Simulation summary

In8AuCa2 in P4/mmm was studied in derived from Eliashberg theory (on r2SCAN's linear response, with PBEsol's spin-orbit correction), where its thermodynamic critical field Hc at 0 K equals 14 mT.